GaAl2P3 (space group P3m1), -1.6% uniaxial strain along [0001] / AM05 / E_strained − E_unstrained: 2.494 meV/atom / σ (uniaxial, tension positive): -2.410 GPa
BaCuTe2 (space group I-4m2) / HSE / N(E) within ~0.2 eV of E_F: 0.439 states/eV per atom / average band velocity magnitude at E_F: 4.659 10⁵ m/s
Ta2MoCo (space group P4/mmm) / GGA-PBEsol / mean atomic volume: 15 Å3/atom
CsKAuAs (space group Ama2) / SCAN+rVV10 / formation enthalpy: -0.6 eV atom⁻¹
ZnSnBi2 (space group R3m) / PET-MAD-S 1.6 (machine-learned potential) / shear modulus (VRH average): 16.73 GPa / aggregate Young's modulus Y (VRH): 43.47 GPa / elastic constant C11: 67.55 GPa / elastic constant C12: 27.40 GPa / elastic constant C13: 19.62 GPa / elastic constant C33: 58.62 GPa
ordered Zr0.5Ti0.5VN (space group Pm) / PET-OMat-S (machine-learned potential) / lowest optical phonon frequency at Γ (imaginary shown as negative): 134.6 cm-1
MgGeZn2O4 (space group Pmm2) / rVV10 / directionally averaged hole effective mass (harmonic mean): 1.569 mₑ
CdHg2Zn3S6 (space group Pmm2) / PBEsol+D3(BJ) / average electron effective mass: 0.09 mₑ